Calculated properties

At the r2SCAN+rVV10 level, manganese on the silicon site in CdI2-type silicon disulfide (1 out of 9) shows a substitution energy E_sub of -0.58 eV.